Computed values

Crystal & Symmetry & System & Method & Result \\
\hline
Ba$_{4}$HfTi$_{3}$O$_{12}$ & #160 & temperature: 300, doping: 20 & DFT (r2SCAN) & complexity factor (n-type, 10²⁰ carriers/cm³, 300 K) 3.3; n-type power factor anisotropy at 300 K (best-axis peak over worst-axis value at the same doping) 1.0; N$_{v}$*K* for holes (p = 10²⁰ cm⁻³, T = 300 K) 6.1; p-type power factor anisotropy at 300 K (best-axis peak over worst-axis value at the same doping) 1.0 \\
TiTcI$_{2}$Cl$_{6}$ & #65 & - & hybrid DFT (HSE06) & computed energy band gap 0.90 eV \\
H6P3O5Cl3 & P1 & - & r2SCAN+D3 & magnetic moment per atom 0.00 μB per atom \\
TiNbN$_{3}$ & #63 & - & DFT (r2SCAN) & volume 9.9 Å3/atom \\